Simulation summary

Calculations on Nb4CN3 in Pmm2 with r2SCAN yield a density of electronic states g(E) within roughly 0.4 eV on either side of the Fermi level of 0.305 states/eV per atom. With PBE, we obtain for FeAl2 in Pmmm a density of electronic states g(E) within roughly 0.4 eV on either side of the Fermi level of 0.516 states/eV per atom and a largest on-site spin moment of 1.023 μ_B. With PBEsol, we obtain for N3NbTa2 in P3 (-0.8% uniaxial strain along [11-20]) (remark: doubtful: the average over energy may be far from the value at the Fermi level itself, and can even change the other way) a density of electronic states g(E) within roughly 0.4 eV on either side of the Fermi level of 0.122 states/eV per atom. With PBEsol, we obtain for Cs2PbTe3 in Cmcm a density of electronic states g(E) within roughly 0.4 eV on either side of the Fermi level of 0.297 states/eV per atom. With PBEsol, we obtain for CuMgTe2 in P3m1 a density of electronic states g(E) within roughly 0.4 eV on either side of the Fermi level of 0.536 states/eV per atom. Calculations on Br2In2P2Zn in R3m with LDA yield a density of electronic states g(E) within roughly 0.4 eV on either side of the Fermi level of 0.251 states/eV per atom. With r2SCAN, we obtain for Mo3Sb7 in Im-3m (at 4 GPa) (remark: doubtful) a density of electronic states g(E) within roughly 0.4 eV on either side of the Fermi level of 0.686 states/eV per atom. With GFN1-xTB (tight binding), we obtain for S7SeTi2W2 in Cm a density of electronic states g(E) within roughly 0.4 eV on either side of the Fermi level of 0.632 states/eV per atom.